HfO2 (amorphous, 6.7 surface OH per nm²), C atom (bonded to 3 H and C; one of 2 alike) of intact adsorbed acetylacetone (enol), coverage 0.84 per nm²
functional: r2SCAN on r2SCAN+rVV10 geometries
remark: one small patch, and a learned potential made the glass
initial-state Bader charge of C (no core hole): 0.01 e
atoms-in-molecules (AIM) charge on C with the core vacancy present and its charge counted: -1.13 e
adsorbate's uptake of Bader electrons in response to core ionisation (overstates the charge transfer): 0.09
range of initial-state C 1s core-level shifts among like atoms (max − min): 0.31 eV

bare Cu(111), C atom (in C6H15InN; bonded to 3 H and In) of reacted (3-dimethylaminopropyl)dimethylindium (split into C6H15InN (on Cu) and CH3 (on Cu)), coverage 1.14 per nm²
functional: r2SCAN on r2SCAN+rVV10 geometries
remark: other products may be lower
initial-state Bader charge of C (no core hole): -0.31 e
atoms-in-molecules (AIM) charge on C with the core vacancy present and its charge counted: -1.17 e
adsorbate's uptake of Bader electrons in response to core ionisation (overstates the charge transfer): 0.70